Calculated properties

With SCAN, we obtain for zincblende indium arsenide a TO phonon at Γ of 210 cm⁻¹. Experimentally, it has a zone-centre TO phonon of 27.1 meV (300 K).
Calculations on gahnite (zinc aluminate) with r²SCAN (remark: the highest polar mode's) yield a TO phonon at Γ of 661 cm⁻¹.